Calculated properties

When a random distribution of interstitial hydrogen in orthorhombic nickel monosilicide (NiSi) (space group Pnma, orthorhombic) (concentration of 3.1 per 100 host sites) is calculated with PBEsol, the volumetric mass density is 6.06 g cm⁻³ and the volume change relative to the perfect crystal with the same number of lattice sites (uncertainty at least 0.5 percentage points) is 0.6 %.
We ran HSE06-D3(BJ)//r2SCAN+rVV10 with a ωB97M-V cluster correction on the etch step (*O)3SiF + H2(g) → (*O)2SiHF + *OH (H2 breaking the Si-O back bond) on α-cristobalite SiO2(101) at a single-silanol coverage of 4.9 groups/nm² (simulation box with 1.63 nm² in-plane area) (remark: not checked against measurements) and found that its reactant adsorption energy (negative if bound) is -0.08 eV and its reaction energy from separated reactants to product is 1.41 eV.
When the isolated neutral Li–Ti diatomic system (pair energy minus the sum of the isolated-atom energies, lowest state found) is calculated with scalar-relativistic CCSD(T) (remark: not checked against measurements), the pair potential V(r) at r = 0.3 Å is 688.9 eV, the pair potential V(r) at r = 0.35 Å is 474.7 eV, the pair potential V(r) at r = 0.4 Å is 337.3 eV, the pair potential V(r) at r = 0.45 Å is 247.2 eV, the pair potential V(r) at r = 0.5 Å is 186.8 eV and the pair potential V(r) at r = 0.6 Å is 114.1 eV.
We ran r2SCAN on a Ga atom (bonded to 5 O at 1.87 to 1.97 Å) in amorphous indium gallium oxide with an atomic In:Ga ratio of 1:5 (defect-free, melt-quenched sample 1) (remark: such values missed their lab check; a learned potential made the glass) and found that its ⁷¹Ga quadrupole coupling constant (C_Q) is 10.6 MHz and its electric-field-gradient (EFG) asymmetry η is 0.53.